Simulation summary

[PBE0-D3(BJ)//ωB97X-D3(BJ)] Ni(OH)Cl···H₂O precursor complex on the gas-phase protolysis pathway to Ni(OH)₂ + HCl, triplet (remark: not checked against measurements): H − H(separated reactants) at 298 K = -71.5 kJ/mol
[ωB97M-V//ωB97X-D3(BJ)] the reactant complex of the gas-phase ligand exchange RhCl3 + SiH2I2 → RhCl2I + SiH2ClI, singlet (remark: not checked against measurements; a ground state's spin is unsure): H − H(separated reactants) at 298 K = -93.4 kJ/mol
[r2SCAN-D4//ωB97X-D3(BJ) (ωB97X-V for some structures)] product complex of the gas-phase abstraction Ni(acac)2 + NH2 → Ni(CH3C(O)CHC(CH2)O)(acac) + NH3, quartet; acac: acetylacetonate (remark: not checked against measurements; a ground state's spin is unsure): H − H(separated reactants) at 298 K = -134.5 kJ/mol
[r2SCAN-D4//ωB97X-D3(BJ)] intermediate of the gas-phase ligand exchange Rh(EtCp)(chd) + AlCl3 → Rh(chd)Cl + Al(EtCp)Cl2, singlet, with both the old and the new bonds; chd: 1,3-cyclohexadiene (remark: not checked against measurements): H − H(separated reactants) at 298 K = -43.2 kJ/mol
[PBE0-D3(BJ)//ωB97X-D3(BJ)] reactant complex of the gas-phase abstraction Ni(EtCp)2 + OH → Ni(cyclo[C(CH2CH2)CHCHCHCH])(EtCp) + H2O, doublet (remark: not checked against measurements): H − H(separated reactants) at 298 K = -109.3 kJ/mol
[ωB97M-V//ωB97X-D3(BJ)] product complex of the gas-phase ligand exchange Ru(C2H5)Cp(CO)2 + BCl3 → RuCpCl(CO)2 + BCl2CH2CH3, singlet (remark: not checked against measurements): H − H(separated reactants) at 298 K = -72.1 kJ/mol
[PW6B95-D3(BJ)//ωB97X-D3(BJ)] reactant complex for gas-phase abstraction from Ti(CH₃)Cl₃ by NH₂ to give Ti(CH₂)Cl₃ and NH₃, doublet (remark: not checked against measurements): H − H(separated reactants) at 298 K = -67.6 kJ/mol
[PW6B95-D3(BJ)//ωB97X-D3(BJ)] the product complex of the gas-phase protolysis RhCl(CO)2 + HBr → RhBr(CO)2 + HCl, singlet (remark: not checked against measurements): H − H(separated reactants) at 298 K = -92.3 kJ/mol
[r2SCAN-D4//ωB97X-D3(BJ)] intermediate in the gas-phase formation of PtH(CH₂CHCH₂) and AlH₂(CH₂CHCH₂) from Pt(CH₂CHCH₂)₂ and AlH₃ via ligand exchange, singlet, with both the old and the new bonds (remark: not checked against measurements): H − H(separated reactants) at 298 K = -142.6 kJ/mol
[PW6B95-D3(BJ)//ωB97X-D3(BJ)] reactant complex of the gas-phase reaction Hf(N(CH3)2)3Cp + cyclo[NHSiH2NHSiH2] → Hf(NHSiH2NHSiH2(cyclo[CHCHCHCHCH]))(N(CH3)2)3, singlet; second reactant: a molecular model of a silazane ring of two Si; surface modeled: silicon nitride (remark: not checked against measurements; a structure keeps a stray imaginary mode): H − H(separated reactants) at 298 K = -57.6 kJ/mol
[PBE0-D3(BJ)//ωB97X-D3(BJ)] the product complex of the gas-phase protolysis Sn(N(CH3)2)4 + HI → Sn(N(CH3)2)3I + HN(CH3)2, singlet (remark: not checked against measurements): H − H(separated reactants) at 298 K = -151.6 kJ/mol
[ωB97M-V//ωB97X-D3(BJ)] product complex of the gas-phase ligand exchange MgCp2 + AlCl3 → MgCpCl + AlCpCl2, singlet (remark: not checked against measurements): H − H(separated reactants) at 298 K = -131.5 kJ/mol
[r2SCAN-D4//ωB97X-D3(BJ)] ZrF₄·(CH₃)₃CNH₂ adduct preceding gas-phase protolysis to Zr((CH₃)₃CNH)F₃ and HF, singlet (remark: not checked against measurements): H − H(separated reactants) at 298 K = -102.2 kJ/mol
[ωB97M-V//ωB97X-D3(BJ)] reactant complex of the gas-phase protolysis NiCp2 + CH3C(O)OH → Ni(CH3C(O)O)Cp + CpH, triplet (remark: not checked against measurements): H − H(separated reactants) at 298 K = -18.3 kJ/mol
[PW6B95-D3(BJ)//ωB97X-D3(BJ)] reactant complex (RC) of Ir(Me-amd)(CO) + SiH₂Cl₂ → IrH(Me-amd)(SiHCl₂)(CO), a gas-phase oxidative addition, singlet; Me-amd: N,N'-dimethylacetamidinate (remark: not checked against measurements): H − H(separated reactants) at 298 K = -29.4 kJ/mol
[r2SCAN-D4//ωB97X-D3(BJ)] product complex of the gas-phase ligand exchange SiH2(CH2CH3)(N(CH3)2) + Zn(C2H5)2 → SiH(CH2CH3)2(N(CH3)2) + ZnH(C2H5), singlet (remark: not checked against measurements): H − H(separated reactants) at 298 K = -72.1 kJ/mol
[ωB97M-V//ωB97X-D3(BJ)] the reactant complex of the gas-phase oxidative addition Rh(acac) + H2S → RhH(acac)(SH), triplet; acac: acetylacetonate (remark: not checked against measurements; a ground state's spin is unsure): H − H(separated reactants) at 298 K = -95.6 kJ/mol
[ωB97M-V//ωB97X-D3(BJ)] reactant complex of the gas-phase reaction Al(CH3CH(CH3)O)(CH3)2 + SiF(OSiH3)3 → Al(CH3CH(CH3)O)(CH3)F + Si(CH3)(OSiH3)3, singlet; second reactant: a molecular model of a fluoride; surface modeled: silica (remark: not checked against measurements): H − H(separated reactants) at 298 K = -96.5 kJ/mol
[r2SCAN-D4//ωB97X-D3(BJ)] an intermediate of the gas-phase ligand exchange PtH(CH3)(CO)2 + SiH4 → PtH2(CO)2 + SiH3CH3, singlet, whose only reacting bonds are the old Pt-C and the new Pt-H (remark: not checked against measurements): H − H(separated reactants) at 298 K = 1.7 kJ/mol
[ωB97M-V//ωB97X-D3(BJ)] the reactant complex of the gas-phase silylation CuI + Si2Cl6 → Cu(SiCl3) + SiCl3I, singlet (remark: not checked against measurements): H − H(separated reactants) at 298 K = -67.5 kJ/mol
[ωB97M-V//ωB97X-D3(BJ)] an intermediate of the gas-phase ligand exchange Rh(EtCp)(CO)2 + AlCl3 → RhCl(CO)2 + Al(EtCp)Cl2, singlet, with both the old and the new bonds (remark: not checked against measurements): H − H(separated reactants) at 298 K = -31.5 kJ/mol
[ωB97M-V//ωB97X-D3(BJ)] product complex of the gas-phase abstraction Cu(iPr-amd) + O → Cu(CH3CH(CH3)NC(CH3)NC(CH3)CH3) + OH, triplet; iPr-amd: N,N'-diisopropylacetamidinate (remark: not checked against measurements): H − H(separated reactants) at 298 K = -340.8 kJ/mol
[PW6B95-D3(BJ)//ωB97X-D3(BJ)] post-reaction complex of the abstraction CrO₂Cl₂ + CH₃ → CrO₂Cl + CH₃Cl in the gas phase, doublet (remark: not checked against measurements): H − H(separated reactants) at 298 K = -162.8 kJ/mol
[r2SCAN-D4//ωB97X-D3(BJ)] the reactant complex of the gas-phase insertion NiCl2 + SiCl2 → Ni(SiCl3)Cl, triplet (remark: not checked against measurements): H − H(separated reactants) at 298 K = -122.6 kJ/mol